Computed values

Task: estimate the DFT (r2SCAN) result for Zr2AlO (P63/mmc).
Answer: E_f -1.55 eV atom⁻¹

Task: estimate the DFT (r2SCAN) result for InGa3As4 (P-43m).
Answer: E_f -0.42 eV atom⁻¹

Task: estimate the AM05 result for Ge3 La1 Pt1 (I4mm, #107).
Answer: E_f -0.80 eV atom⁻¹

Task: estimate the hybrid DFT (HSE06) result for TaMn (Pm-3m).
Answer: E_f 0.35 eV atom⁻¹